B3 Ni2 (P63/mmc) was studied in MACE-MPA-0 (machine-learned potential) (remark: doubtful: it relaxed to a cell whose proportions differ from the given one's by over 8%; without LO-TO splitting), where its ω_max(Γ) equals 549 1/cm.

Within CHGNet 0.3.0+D3(BJ) (machine-learned potential), Al3 O14 Sb1 Si2 Sr3 (P321) (remark: without LO-TO splitting) is found to have an ω_max(Γ) of 927 1/cm.

Within PBEsol, ordered Ga0.2In0.6Al0.2N (Imm2) (remark: without LO-TO splitting) is found to have an ω_max(Γ) of 669 1/cm.

Ag5 Ge1 (Amm2) was studied in PET-MAD-S 1.6 (machine-learned potential) (remark: without LO-TO splitting), where its ω_max(Γ) equals 163 1/cm.

C10 Cd1 Mn2 O10 (P-1) was studied in r2SCAN+rVV10 (remark: without LO-TO splitting), where its ω_max(Γ) equals 2121 1/cm.

Al3 S2 (R-3m) was studied in LDA (remark: without LO-TO splitting), where its ω_max(Γ) equals 355 1/cm.

Within PBEsol, ZnSb2SeSCl2 (Cm) (remark: without LO-TO splitting) is found to have an ω_max(Γ) of 300 1/cm.

Ba2 Cu1 Pt1 (P21/m) was studied in HSE06 (remark: without LO-TO splitting), where its ω_max(Γ) equals 121 1/cm.